Computed values

DFT-HSE06 predicts that ZnMo₂O₄ [P-1, triclinic] has a theoretical minimum direct band gap of 1.08 eV.